First-principles data

crystal; space group; case; functional; remark; result
Mg3TeSe2; Cc, No. 9; Al_Mg center, Wyck. 4a, frac. coords. 0.03 0.41 0.02, most defect-favoring growth limit; r2SCAN+rVV10 with HSE06 band edges; further charges may be stable; "formation energy (charge +1, Fermi level at VBM) -1.75 eV; formation energy (charge -1, Fermi level at VBM) 4.34 eV"
α-TeO2; P41212; F on O's site; r2SCAN with HSE06 band edges; -; "E_ZPL (hole capture, initial charge -1) 2.62 eV; relaxation energy for hole capture in charge state -1 0.96 eV; ⟨ħω⟩ (h⁺ capture, initial q = -1) 45 meV; classical barrier for nonradiative hole capture in charge state -1 0.71 eV; Eem (radiative h⁺ capture, initial charge -1) 1.65 eV; free-to-bound emission linewidth at room temperature (hole capture in charge state -1) 0.59 eV"
Pb2ZrTiO6; R3m; Tl on Pb's site, site 3a at 0 0 0, in the growth that favours it most; r2SCAN with HSE06 band edges; -; "formation energy (charge +1, Fermi level at VBM) 0.10 eV; formation energy (charge -1, Fermi level at VBM) 1.90 eV"
La2Ag2O2TeSe; P4mm, No. 99; N_O center, in the growth limit that most favours this defect; r2SCAN with HSE06 band edges; -; "formation energy (charge 0, Fermi level at VBM) 2.71 eV; formation energy (charge -1, Fermi level at VBM) 2.74 eV"
Cu2MgSiTeSe3; Cm, No. 8; V_Se center, 2a (0.89, 0, 0.74); DD-RSH-CAM; further charges may be stable; "transition level (2+/0) above Ev 0.38 eV; transition level (2+/0) below Ec 1.89 eV"
Sr4ZnIn3; P4/mmm; (100) surface, ending in half a plane of Sr over ZnIn3; r2SCAN; -; "mean surface excess energy per unit area 0.84 J m-2; tensile surface stress averaged over both faces and all in-plane directions 0.4 N/m"
Sc3Ru3As2P(0001) surface; P-62m, No. 189; Ru3As2 termination above Sc3P and, on the other side, Sc3P termination above Ru3As2; r2SCAN; -; "mean surface excess energy per unit area 2.24 J m-2; tensile surface stress averaged over both faces and all in-plane directions 0.7 N/m"
AgCd2GaSe4(101) surface; I-42m, No. 121; half a plane of Ag termination above Se, from the bulk band edges; r2SCAN+rVV10; -; electron affinity χ 4.84 eV
monoclinic HfO2; P21/c; La on Hf's site next to Zr on Hf's site; PBE0; the host may rearrange around La_Hf(+1); pairing energy (positive means attraction) for La_Hf[+] + Zr_Hf[0] ⇌ (La_Hf-Zr_Hf)[+] -0.02 eV
silver gallium selenide(110) surface; Pmn2_1, No. 31; Ga (out of GaSe) termination above Se (out of GaSe) and Se; r2SCAN+rVV10; -; isotropic surface stress f (tensile positive) -0.3 N/m
La2Ti4O11; C2/c; (100) surface, ending in O over La, from the bulk band edges; HSE06; -; IP 7.35 eV
CsCl-type YMg; -; Mg–Y exchange defect, charge: 0; r2SCAN; -; defect formation energy E_form of a closely spaced antisite pair 1.06 eV
BaTb2S4; Pnma; -; r2SCAN+rVV10 with HSE06 band edges; -; "p-type doping limit above the VBM -0.17 eV; n-type Fermi-level limit below the conduction band edge -1.00 eV"
Ba6PdCu(0001) surface; P-31c, No. 163; 3 Ba termination above Pd; r2SCAN; -; E_vac − EF 2.45 eV
luzonite-type In3GaAs4; P-43m; interstitial H, in the growth that favours it most; r2SCAN+rVV10 with HSE06 band edges; -; formation energy ΔEf with the Fermi level at the center of the bandgap 1.55 eV
barium zinc pyrophosphate; P-1, No. 2; Zn_Ba center; r2SCAN with HSE06 band edges; -; "donor level (+/0) above Ev 1.19 eV; donor ionization energy (+/0) 5.32 eV; acceptor ionization energy (0/-) 4.70 eV; acceptor level (0/-) below Ec 1.80 eV; double acceptor level (-/2-) above Ev 5.32 eV; double acceptor level (-/2-) below Ec 1.19 eV"
NaCl-type neodymium phosphide(110) surface; -; half a plane of NdP termination above NdP; r2SCAN; -; surface energy 1.13 J m-2
Sc2Ni(111) surface; Fd-3m, No. 227; Ni termination above 3 Sc; r2SCAN; -; E_vac − EF 3.41 eV
La3AgSiS7; P6_3, No. 173; S_Si center; r2SCAN with HSE06 band edges; -; "double acceptor level (-/2-) above Ev 1.81 eV; double acceptor level (-/2-) below Ec 0.99 eV"
monoclinic zirconia; P2_1/c, No. 14; Ca_Zr-Ge_Zr; HSE06; "the host may rearrange around Ca_Zr–Ge_Zr(0); shallow levels aren't counted"; highest charge state in which the defect is stable 0 e
wurtzite cadmium telluride; P6_3mc, No. 186; F_Te center; r2SCAN+rVV10 with HSE06 band edges; -; free-to-bound emission linewidth at room temperature (hole capture in charge state -1) 0.34 eV
BiVO4; Pbcn; -; r2SCAN with HSE06 band edges; only lower bounds; "p-type doping limit above the VBM 1.55 eV; n-type Fermi-level limit below the conduction band edge 0.41 eV"
NaBa4Sb3O12; Im-3m, No. 229; Mn_Sb center; r2SCAN with HSE06 band edges; -; "double donor level (2+/+) above Ev 0.33 eV; double donor level (2+/+) below Ec 3.25 eV; donor level (+/0) above Ev 1.04 eV; donor ionization energy (+/0) 2.54 eV; acceptor ionization energy (0/-) 1.67 eV; acceptor level (0/-) below Ec 1.91 eV"
sodium metaphosphate; P-1, No. 2; Cl_O center, 2i position, fractional coordinates 0.13, 0.73, 0.51; HSE06; -; "transition level (+/-) above Ev 4.46 eV; transition level (+/-) below Ec 2.74 eV"